Relaxed structures from a DFT study of Bi on As's site at the perfect screw dislocation in GaAs (F-43m)

They can include metastable forms and reference structures, such as a clean host or a free molecule. Learned potentials proposed many of the starting structures, and made any amorphous part.

The defect in the dipole's cell (As287BiGa288), relaxed in r2SCAN:
576
Lattice="21.2493 -19.6576 2.0034 20.655 19.6576 -2.0062 0 0 16.0337" pbc="T T T"
Ga 30.103 10.238 -0.969
As 27.774 9.468 -0.754
Ga 13.84 6.883 -0.676
As 13.845 9.336 -0.745
As 25.463 6.183 -0.562
Ga 16.163 10.156 -0.589
Ga 23.124 10.261 -0.566
Ga 25.43 13.559 -0.591
As 18.512 6.12 -0.504
Ga 20.821 6.963 -0.486
As 20.811 9.419 -0.528
As 16.167 12.606 -0.546
As 23.115 12.718 -0.506
Ga 18.467 13.471 -0.47
Ga 18.54 3.668 -0.361
As 18.44 15.927 -0.327
Ga 20.742 16.782 -0.294
Ga 33.703 0.408 -0.028
As 20.693 19.231 -0.011
Ga 40.776 0.403 0.051
Ga 5.796 0.485 0.112
Ga 29.956 0.556 0.299
As 25.694 -3.656 0.385
Ga 14.121 -2.954 0.382
As 5.691 2.925 0.385
Ga 35.986 3.617 0.445
Ga 28.007 -2.809 0.466
As 33.649 2.799 0.639
Ga 8.006 3.697 0.62
As 11.853 -3.881 0.693
As 8.01 6.163 0.733
As 30.403 -6.946 0.834
Ga 11.81 -6.296 0.774
Ga 31.282 6.961 0.91
As 10.336 9.401 0.982
As 31.288 9.418 0.985
As 9.458 -6.965 1.121
Ga 10.331 6.94 1.062
Ga 32.712 -6.151 1.194
As 28.937 6.258 1.22
Ga 12.667 10.172 1.209
As 32.693 -3.664 1.29
As 12.727 2.783 1.33
Ga 28.943 3.836 1.298
Ga 26.615 10.281 1.294
As 15.019 6.087 1.375
As 17.33 9.365 1.432
As 24.296 9.454 1.422
As 26.616 12.742 1.364
Ga 14.983 13.446 1.426
Ga 7.042 -2.765 1.528
Ga 15.031 3.63 1.521
As 21.99 6.155 1.526
Ga 17.335 6.912 1.479
Ga 24.301 6.999 1.45
Ga 19.639 10.214 1.477
As 19.629 12.67 1.529
Ga 21.938 13.513 1.525
As 4.741 -3.639 1.586
Ga 35.024 -2.928 1.573
As 26.656 2.908 1.58
As 10.713 -0.568 1.658
As 19.71 2.847 1.68
Ga 22.011 3.699 1.666
As 21.902 15.965 1.682
As 34.876 -0.478 1.941
Ga 12.946 0.368 1.917
Ga 26.591 0.44 1.902
As 17.501 -0.454 2.023
As 24.327 -0.397 1.984
Ga 2.307 0.442 2.013
Ga 19.793 0.401 1.969
Ga 37.21 0.382 2.008
As 6.962 -0.33 2.096
As 20.017 -16.801 2.296
Ga 22.318 -15.947 2.311
As 22.193 -3.692 2.286
Ga 17.568 -2.904 2.274
Ga 24.493 -2.836 2.323
As 22.289 -13.494 2.446
As 19.92 -6.986 2.442
Ga 22.23 -6.144 2.445
As 15.268 -3.752 2.403
As 37.17 2.819 2.398
Ga 4.539 3.734 2.409
Ga 17.627 -12.736 2.496
Ga 24.599 -12.658 2.519
As 17.618 -10.28 2.545
As 24.595 -10.2 2.547
Ga 19.933 -9.441 2.493
Ga 15.278 -6.205 2.54
As 15.309 -13.576 2.595
As 26.911 -6.903 2.604
As 29.265 -3.624 2.607
Ga 10.612 -2.913 2.612
Ga 26.908 -9.358 2.679
As 9.177 3.014 2.721
Ga 12.963 -9.474 2.762
As 12.968 -7.025 2.775
Ga 29.242 -6.095 2.781
Ga 32.462 3.667 2.767
As 32.47 6.124 2.849
Ga 30.02 0.61 2.907
Ga 30.109 10.253 3.042
Ga 9.08 0.609 3.066
As 11.524 6.108 3.135
As 33.92 -7.034 3.196
Ga 8.288 -6.097 3.189
Ga 11.526 3.641 3.229
As 30.12 3.016 3.257
Ga 13.842 6.915 3.335
Ga 27.777 7.014 3.279
As 13.832 9.377 3.266
As 27.781 9.469 3.272
As 8.315 -3.627 3.362
Ga 31.563 -2.909 3.357
As 25.464 6.19 3.449
Ga 16.153 10.186 3.411
Ga 23.122 10.252 3.442
As 16.145 12.643 3.445
Ga 25.428 13.549 3.409
As 18.507 6.104 3.504
Ga 20.816 6.955 3.52
As 20.81 9.411 3.479
As 23.116 12.707 3.5
Ga 18.456 13.483 3.537
As 36.221 -3.755 3.559
Ga 3.547 -2.833 3.65
As 16.218 2.807 3.584
Ga 18.529 3.65 3.649
Ga 25.484 3.735 3.567
Ga 38.522 -2.905 3.694
As 23.182 2.889 3.689
As 18.426 15.939 3.686
Ga 20.728 16.791 3.718
As 38.457 -0.452 3.946
As 27.903 -0.332 3.877
As 3.4 -0.394 3.998
As 20.954 -0.424 3.998
Ga 16.262 0.37 3.966
Ga 23.229 0.44 3.97
Ga 40.752 0.403 4.003
As 20.639 19.24 3.996
As 13.935 -0.484 4.068
Ga 5.663 0.442 4.079
Ga 33.899 0.371 4.078
As 23.487 -16.768 4.291
Ga 18.831 -15.996 4.331
As 18.735 -3.726 4.293
Ga 21.034 -2.873 4.262
As 31.661 -0.564 4.313
Ga 18.759 -6.179 4.441
As 25.688 -3.638 4.389
Ga 14.077 -2.927 4.389
Ga 27.99 -2.768 4.443
As 5.713 2.909 4.396
As 18.801 -13.54 4.477
As 25.764 -13.471 4.529
Ga 21.114 -12.695 4.459
As 21.104 -10.239 4.499
Ga 23.419 -9.398 4.534
As 16.451 -7.019 4.53
As 23.41 -6.941 4.474
Ga 35.978 3.636 4.466
Ga 14.143 -12.756 4.648
Ga 16.456 -9.472 4.567
Ga 25.725 -6.098 4.562
Ga 28.077 -12.652 4.699
As 14.144 -10.305 4.715
As 28.077 -10.2 4.705
As 11.744 -3.661 4.679
As 33.673 2.791 4.653
Ga 8 3.834 4.681
As 30.411 -6.967 4.849
Ga 11.757 -6.146 4.775
As 7.989 6.256 4.757
Ga 30.403 -9.422 4.934
Ga 31.276 6.952 4.916
As 10.339 9.412 4.992
As 31.284 9.41 4.99
As 9.449 -6.942 5.138
Ga 10.335 6.954 5.069
Ga 32.763 -6.298 5.195
As 28.958 6.167 5.241
As 32.804 -3.881 5.274
Ga 12.666 10.181 5.251
Ga 26.602 10.292 5.301
As 12.721 2.733 5.368
Ga 28.951 3.7 5.357
As 15.013 6.07 5.377
As 17.328 9.365 5.423
As 24.291 9.45 5.432
As 26.6 12.743 5.377
Ga 14.982 13.441 5.449
Ga 7.063 -2.809 5.5
Ga 15.029 3.606 5.535
As 21.984 6.156 5.534
Ga 17.33 6.908 5.48
Ga 24.294 6.994 5.461
Ga 19.639 10.214 5.481
As 19.632 12.672 5.528
Ga 21.944 13.517 5.526
As 4.75 -3.656 5.584
Ga 35.076 -2.959 5.583
As 26.636 2.925 5.589
Ga 9.049 0.556 5.671
As 19.709 2.847 5.686
Ga 22.01 3.703 5.67
As 21.916 15.973 5.678
As 35.144 -0.51 5.935
Ga 19.774 0.399 5.946
Ga 26.735 0.485 5.86
As 17.494 -0.462 5.97
As 6.844 -0.388 6.025
As 24.432 -0.38 5.985
Ga 37.384 0.376 6.02
Ga 12.852 0.328 6.132
Ga 2.28 0.44 6.05
As 20.009 -16.807 6.299
Ga 22.312 -15.959 6.312
As 22.206 -3.682 6.302
Ga 17.558 -2.909 6.268
Ga 24.509 -2.823 6.339
As 15.26 -3.761 6.384
As 37.194 2.811 6.394
Ga 4.532 3.73 6.39
As 22.287 -13.504 6.452
Ga 17.629 -12.732 6.507
Ga 24.598 -12.662 6.527
Ga 19.936 -9.437 6.504
As 19.926 -6.981 6.455
Ga 15.275 -6.213 6.535
Ga 22.237 -6.138 6.456
As 15.314 -13.564 6.617
As 17.622 -10.276 6.558
As 24.588 -10.208 6.554
As 26.898 -6.928 6.606
As 29.221 -3.653 6.585
Ga 12.958 -9.479 6.736
Ga 26.907 -9.386 6.68
As 12.957 -7.025 6.722
As 9.173 2.869 6.653
Ga 29.218 -6.111 6.778
Ga 10.61 -3.014 6.826
Ga 32.431 3.648 6.792
As 31.64 -0.589 6.903
As 32.455 6.113 6.856
Ga 30.101 10.244 7.047
As 10.699 -0.59 7.083
As 11.509 6.099 7.138
Ga 8.266 -6.103 7.21
Ga 31.559 -3.016 7.159
Ga 11.481 3.638 7.205
As 33.913 -7.024 7.266
As 30.12 2.876 7.339
Ga 13.84 6.884 7.339
Ga 27.768 7.023 7.252
As 13.844 9.337 7.269
As 27.773 9.469 7.264
As 8.272 -3.647 7.403
Ga 16.161 10.16 7.413
As 16.164 12.611 7.441
Ga 25.43 13.56 7.425
As 18.511 6.12 7.512
As 25.462 6.183 7.455
Ga 20.82 6.964 7.53
As 20.811 9.419 7.488
Ga 23.124 10.261 7.45
As 23.115 12.718 7.511
Ga 18.466 13.472 7.542
As 36.215 -3.763 7.599
Ga 3.565 -2.826 7.648
As 16.241 2.815 7.6
Ga 25.477 3.729 7.601
Ga 38.514 -2.909 7.72
As 23.172 2.888 7.694
Ga 18.54 3.669 7.656
As 18.444 15.928 7.69
Ga 20.746 16.781 7.718
Ga 33.798 0.327 7.835
Ga 23.22 0.438 7.938
As 38.452 -0.461 8.023
As 3.5 -0.381 7.997
As 20.927 -0.421 7.988
As 27.777 -0.389 7.961
Ga 16.427 0.38 7.97
Ga 40.735 0.402 8.043
As 20.693 19.231 7.969
As 14.187 -0.504 8.056
Ga 5.801 0.485 8.125
As 23.475 -16.767 8.302
Ga 18.837 -15.989 8.341
As 18.72 -3.721 8.297
Ga 21.021 -2.869 8.265
Ga 29.984 0.56 8.314
Ga 18.75 -6.176 8.448
As 25.695 -3.657 8.401
Ga 14.121 -2.954 8.399
As 5.691 2.923 8.401
As 18.807 -13.537 8.484
As 25.764 -13.472 8.54
Ga 21.117 -12.696 8.465
As 21.106 -10.242 8.506
Ga 23.419 -9.403 8.543
As 16.438 -7.014 8.539
As 23.408 -6.948 8.483
Ga 28.008 -2.811 8.484
Ga 35.973 3.608 8.453
Ga 16.445 -9.471 8.576
Ga 25.722 -6.111 8.57
As 33.666 2.735 8.628
Ga 8.006 3.695 8.636
Ga 14.127 -12.744 8.659
Ga 28.071 -12.633 8.743
As 14.123 -10.281 8.724
As 28.075 -10.183 8.73
As 11.853 -3.881 8.71
As 8.01 6.16 8.749
Ga 11.81 -6.295 8.791
Ga 30.408 -9.414 8.947
As 30.401 -6.95 8.852
Ga 31.278 6.972 8.919
As 10.334 9.395 8.999
As 31.286 9.426 8.999
As 9.457 -6.961 9.138
Ga 10.33 6.936 9.079
Ga 32.709 -6.155 9.214
As 28.936 6.259 9.235
Ga 12.665 10.166 9.224
As 32.691 -3.669 9.305
As 12.727 2.783 9.347
Ga 28.944 3.836 9.313
Ga 26.613 10.283 9.311
As 15.018 6.088 9.391
As 17.326 9.371 9.441
As 24.295 9.455 9.439
As 26.615 12.744 9.382
Ga 14.992 13.415 9.425
Ga 7.042 -2.765 9.544
Ga 15.031 3.631 9.537
As 21.989 6.155 9.542
Ga 17.333 6.917 9.492
Ga 24.3 7 9.467
Ga 19.637 10.215 9.493
As 19.627 12.67 9.543
Ga 21.936 13.514 9.54
As 4.741 -3.639 9.602
Ga 35.022 -2.933 9.591
As 26.656 2.908 9.594
As 10.713 -0.567 9.676
As 19.709 2.849 9.697
Ga 22.01 3.7 9.682
As 21.902 15.967 9.698
As 34.879 -0.482 9.885
Ga 12.946 0.369 9.934
Ga 26.59 0.439 9.907
As 17.501 -0.454 10.04
As 24.327 -0.398 9.994
Ga 2.307 0.441 10.012
Ga 19.793 0.402 9.985
Ga 37.212 0.379 10.025
As 6.961 -0.331 10.112
As 20.008 -16.807 10.312
Ga 22.311 -15.953 10.326
As 22.192 -3.693 10.302
Ga 17.569 -2.904 10.291
Ga 24.492 -2.837 10.338
As 15.268 -3.751 10.42
As 37.167 2.817 10.408
Ga 4.537 3.731 10.423
As 22.283 -13.499 10.463
Ga 17.622 -12.744 10.511
Ga 24.594 -12.662 10.534
Ga 19.931 -9.445 10.509
As 19.919 -6.989 10.458
Ga 22.229 -6.146 10.461
As 15.306 -13.583 10.612
As 17.617 -10.285 10.561
As 24.59 -10.205 10.563
As 26.905 -6.908 10.62
Ga 15.278 -6.204 10.556
As 29.258 -3.631 10.623
Ga 10.612 -2.912 10.63
Ga 26.903 -9.363 10.695
As 9.177 3.013 10.739
Ga 12.964 -9.473 10.778
As 12.968 -7.024 10.792
Ga 29.235 -6.103 10.797
Ga 32.46 3.672 10.755
As 32.465 6.13 10.85
Ga 29.997 0.607 10.921
Ga 9.079 0.608 11.084
Ga 30.107 10.255 11.058
As 33.918 -7.042 11.213
Ga 8.287 -6.095 11.207
Ga 11.525 3.639 11.247
As 11.523 6.106 11.153
As 30.12 3.012 11.269
Ga 27.777 7.014 11.294
As 13.832 9.374 11.283
As 27.78 9.469 11.288
As 8.314 -3.626 11.38
Ga 31.555 -2.916 11.367
Ga 13.842 6.914 11.352
Ga 16.155 10.181 11.428
Ga 25.426 13.551 11.426
As 36.24 -3.799 11.548
As 18.504 6.108 11.52
As 25.464 6.19 11.465
Ga 20.815 6.956 11.536
As 20.808 9.412 11.495
Ga 23.121 10.253 11.459
As 16.146 12.635 11.462
As 23.113 12.709 11.517
As 16.217 2.808 11.601
Ga 25.483 3.735 11.582
Ga 18.455 13.478 11.554
Ga 38.531 -2.907 11.716
Ga 3.547 -2.832 11.666
As 23.181 2.889 11.705
Ga 18.528 3.654 11.666
As 18.431 15.935 11.704
Ga 20.732 16.794 11.736
As 38.511 -0.445 11.937
As 27.883 -0.334 11.89
As 3.393 -0.393 12.007
As 20.954 -0.425 12.013
Ga 16.263 0.37 11.983
Ga 23.229 0.44 11.982
Ga 33.815 0.42 11.956
Ga 40.795 0.407 11.996
As 20.647 19.243 12.012
As 13.936 -0.483 12.085
Ga 5.659 0.441 12.093
As 23.486 -16.77 12.304
Ga 18.827 -15.999 12.35
As 18.735 -3.727 12.309
Ga 21.034 -2.873 12.278
As 31.626 -0.569 12.317
As 25.685 -3.64 12.405
Ga 14.077 -2.927 12.405
As 5.711 2.908 12.412
As 18.799 -13.542 12.494
As 25.76 -13.475 12.544
Ga 21.112 -12.697 12.476
As 21.103 -10.24 12.515
As 16.451 -7.019 12.545
As 23.407 -6.943 12.49
Ga 18.76 -6.18 12.457
Ga 27.985 -2.768 12.458
Ga 35.979 3.629 12.475
Ga 16.455 -9.473 12.582
Ga 23.418 -9.4 12.551
Ga 25.722 -6.099 12.579
As 33.658 2.813 12.648
Ga 14.143 -12.758 12.662
Ga 28.073 -12.66 12.715
As 14.144 -10.307 12.731
As 28.068 -10.211 12.721
As 11.744 -3.661 12.696
Ga 7.999 3.832 12.697
Ga 11.758 -6.145 12.792
As 7.987 6.253 12.774
As 30.391 -6.992 12.865
Ga 31.275 6.95 12.926
Ga 30.392 -9.441 12.951
As 10.337 9.407 13.01
As 31.284 9.409 13.004
Ga 10.334 6.95 13.087
As 9.449 -6.94 13.155
Ga 32.739 -6.335 13.212
As 32.761 -3.928 13.289
As 28.957 6.166 13.256
Ga 12.665 10.175 13.27
Ga 26.602 10.291 13.317
As 12.721 2.733 13.385
Ga 28.949 3.7 13.369
As 15.013 6.07 13.395
As 17.325 9.368 13.446
As 24.291 9.45 13.448
As 26.599 12.743 13.394
Ga 7.061 -2.808 13.519
Ga 17.329 6.91 13.5
Ga 24.295 6.993 13.477
Ga 19.638 10.214 13.499
As 19.631 12.671 13.547
Ga 14.995 13.404 13.487
Ga 21.942 13.519 13.545
As 4.747 -3.654 13.602
Ga 35.063 -3.149 13.577
As 26.634 2.926 13.605
Ga 15.028 3.606 13.553
As 21.984 6.156 13.55
Ga 9.044 0.555 13.689
As 19.709 2.848 13.702
Ga 22.01 3.703 13.686
As 21.915 15.975 13.699
Ga 26.725 0.486 13.874
As 17.495 -0.462 13.987
Bi 35.184 -0.516 13.977
As 6.836 -0.388 14.042
As 24.425 -0.38 14.001
Ga 19.776 0.399 13.962
Ga 37.596 0.461 14.042
Ga 12.851 0.328 14.149
Ga 2.286 0.44 14.067
As 20.017 -16.804 14.315
Ga 22.317 -15.955 14.327
As 22.206 -3.682 14.319
Ga 17.559 -2.909 14.285
As 15.26 -3.761 14.401
Ga 24.508 -2.823 14.356
As 37.23 2.861 14.411
Ga 4.534 3.731 14.406
As 22.29 -13.5 14.468
Ga 17.628 -12.73 14.522
Ga 24.6 -12.661 14.543
Ga 19.936 -9.436 14.521
As 19.925 -6.98 14.472
Ga 22.237 -6.137 14.473
As 15.313 -13.568 14.632
As 17.621 -10.274 14.574
As 24.588 -10.207 14.571
As 26.896 -6.929 14.623
Ga 15.275 -6.213 14.551
As 29.218 -3.652 14.6
Ga 26.906 -9.386 14.697
As 12.958 -7.026 14.738
As 9.172 2.868 14.671
Ga 12.958 -9.48 14.752
Ga 29.216 -6.111 14.794
Ga 10.609 -3.014 14.843
Ga 32.415 3.652 14.801
As 31.615 -0.583 14.944
As 32.452 6.116 14.87
As 10.698 -0.59 15.1
Ga 8.266 -6.104 15.228
Ga 31.557 -3.012 15.18
Ga 11.48 3.637 15.222
As 11.508 6.098 15.156
As 33.914 -7.032 15.283
Ga 27.769 7.022 15.269
As 8.271 -3.648 15.42
As 30.11 2.873 15.355
As 36.223 -3.81 15.633
As 16.241 2.815 15.617
Ga 25.478 3.728 15.619
Ga 38.513 -2.913 15.731
Ga 3.563 -2.824 15.668
As 23.173 2.888 15.711
As 3.494 -0.38 16.022
As 20.928 -0.421 16.006
As 27.754 -0.389 15.981
Ga 16.427 0.379 15.987
Ga 23.221 0.438 15.957
As 14.187 -0.505 16.073
As 38.506 -0.461 16.069
As 23.478 -16.766 16.318
As 18.72 -3.721 16.314
Ga 21.021 -2.869 16.282
Ga 18.867 -15.95 16.359
As 18.824 -13.508 16.501
Ga 21.132 -12.68 16.482
As 21.113 -10.23 16.524
As 23.41 -6.943 16.501
Ga 18.75 -6.176 16.464
As 25.766 -13.47 16.557
Ga 16.445 -9.47 16.592
Ga 23.424 -9.396 16.561
As 16.438 -7.014 16.555
Ga 25.724 -6.109 16.588
Ga 14.127 -12.745 16.673
As 14.122 -10.282 16.74
As 28.076 -10.181 16.747
Ga 28.073 -12.631 16.76
Ga 30.409 -9.411 16.963
